| Crystal | System | Functional | Remark | Result |
|---|---|---|---|---|
| heterobilayer of SnSSe over PtSe₂, stacked AbC BaC, with atomic planes S, Sn, Se from the bottom up in the upper layer | sites labeled bottom to top, uppercase for anions and lowercase for cations, strained to the same lattice parameter | r2SCAN+rVV10 | not checked against measurements | total energy relative to the AbC AcB stacking -10.85 meV per unit cell; vertical separation between the closest atomic planes of neighboring layers 3.040 Å; electrostatic potential step Δφ across the slab (vacuum above minus below) 244.5 mV; in-plane rigid-layer mode frequency 16.0 cm-1; ω_LBM (rigid layers) 27.2 cm-1; interlayer electron transfer (bottom to top) 2.74 ×10¹² cm⁻² |
| heterobilayer of HfSSe over HfSe₂, stacked AbC BaC, with atomic planes S, Hf, Se from the bottom up in the upper layer | sites labeled bottom to top, uppercase for anions and lowercase for cations, strained to the same lattice parameter | HSE06-D3(BJ) on r2SCAN+rVV10 geometries | not checked against measurements; sensitive to the layer spacing, which this method didn't relax | total energy relative to the AbC AcB stacking 0.01 meV per unit cell |
| AbC CbA-stacked antiparallel heterobilayer of MgBr₂ (top) and HfSe₂ (bottom) | sites labeled bottom to top, uppercase for anions and lowercase for cations, strained to the same lattice parameter | r2SCAN+rVV10 | not checked against measurements | total energy relative to the AbC AcB stacking 60.66 meV per unit cell; vertical separation between the closest atomic planes of neighboring layers 3.831 Å; electrostatic potential step Δφ across the slab (vacuum above minus below) 82.9 mV |
| AbC CbA-stacked antiparallel heterobilayer of MgBr₂ (top) and ZrSe₂ (bottom) | sites labeled bottom to top, uppercase for anions and lowercase for cations, strained to the same lattice parameter | r2SCAN+rVV10 | not checked against measurements | total energy relative to the AbC AcB stacking 62.13 meV per unit cell; vertical separation between the closest atomic planes of neighboring layers 3.820 Å; electrostatic potential step Δφ across the slab (vacuum above minus below) 98.7 mV |
| bilayer of BiTeI (Te-Bi-I from the bottom) with its upper layer shifted 5/6 of the cell's long diagonal from AbC CbA stacking | sites lettered from the bottom, anions in capitals, AbC AcB is at 1/3 | r2SCAN+rVV10 | not checked against measurements | total energy relative to the AbC AcB stacking 56.73 meV per unit cell; vertical separation between the closest atomic planes of neighboring layers 3.776 Å; electrostatic potential step Δφ across the slab (vacuum above minus below) -761.8 mV |
| an antiparallel bilayer of MgCl2 on PtS2 with its upper layer shifted 7/12 of the cell's long diagonal from AbC CbA stacking | sites lettered from the bottom, anions in capitals, strained to a common lattice, AbC AcB is at 1/3 | r2SCAN+rVV10 | not checked against measurements | total energy relative to the AbC AcB stacking 6.37 meV per unit cell; vertical separation between the closest atomic planes of neighboring layers 3.191 Å; electrostatic potential step Δφ across the slab (vacuum above minus below) 134.1 mV |
| ZrSSe-on-PtSe₂ bilayer, AbC CbA stacked, with the ZrSSe layer ordered Se-Zr-S upward | sites labeled bottom to top, uppercase for anions and lowercase for cations, strained to the same lattice parameter | optB86b-vdW | not checked against measurements; sensitive to the choice of valence shells | total energy relative to the AbC AcB stacking 77.23 meV per unit cell; vertical separation between the closest atomic planes of neighboring layers 3.641 Å |
| ZrSSe (Se-Zr-S from the bottom) on SnSe₂ bilayer midway between AbC AcB and AbC BaC stacking | sites labeled bottom to top, uppercase for anions and lowercase for cations, strained to the same lattice parameter | rev-vdW-DF2 | not checked against measurements; sensitive to the choice of valence shells | total energy relative to the AbC AcB stacking 8.24 meV per unit cell; vertical separation between the closest atomic planes of neighboring layers 3.142 Å |
| PtSSe-on-SnS₂ bilayer, AbC CbA stacked, with the PtSSe layer ordered S-Pt-Se upward | sites labeled bottom to top, uppercase for anions and lowercase for cations, strained to the same lattice parameter | HSE06-D3(BJ) on r2SCAN+rVV10 geometries | not checked against measurements; sensitive to the layer spacing, which this method didn't relax | total energy relative to the AbC AcB stacking 127.35 meV per unit cell |
| MgBr₂ layer stacked antiparallel on SnSe₂ in the stacking midway between AbC AcB and AbC BaC | sites labeled bottom to top, uppercase for anions and lowercase for cations, strained to the same lattice parameter | r2SCAN+rVV10 | not checked against measurements | total energy relative to the AbC AcB stacking 12.46 meV per unit cell; vertical separation between the closest atomic planes of neighboring layers 3.399 Å; electrostatic potential step Δφ across the slab (vacuum above minus below) 99.9 mV |
| a bilayer of HfSSe (S-Hf-Se from the bottom) on ZrS2 with its upper layer shifted 5/6 of the cell's long diagonal from AbC CbA stacking | sites lettered from the bottom, anions in capitals, strained to a common lattice, AbC AcB is at 1/3 | r2SCAN+rVV10 | not checked against measurements | total energy relative to the AbC AcB stacking 38.23 meV per unit cell; vertical separation between the closest atomic planes of neighboring layers 3.359 Å; electrostatic potential step Δφ across the slab (vacuum above minus below) -27.7 mV |
| an antiparallel bilayer of CdCl2 on ZrSe2 midway between AbC AcB and AbC BaC stacking | sites lettered from the bottom, anions in capitals, strained to a common lattice | HSE06-D3(BJ) on r2SCAN+rVV10 geometries | not checked against measurements; sensitive to the layer spacing, which this method didn't relax | total energy relative to the AbC AcB stacking 23.08 meV per unit cell |